Computed values

r2SCAN predicts that LiGdP2S6 [P-1] has a saturation magnetisation μ_0M_s of 0.36 T. r²SCAN+U+rVV10 gives Mn3F8·12H2O [P-1] a saturation magnetisation μ_0M_s of 0.37 T. r2SCAN predicts that RhNi3Y2P4 [P-4m2] has a saturation magnetisation μ_0M_s of 0.034 T and a degree of spin polarisation at the Fermi energy of -6 %. r2SCAN predicts that FeTi2Hf8Sb5 [I422] has a saturation magnetisation μ_0M_s of 0.076 T and a degree of spin polarisation at the Fermi energy of -20 %.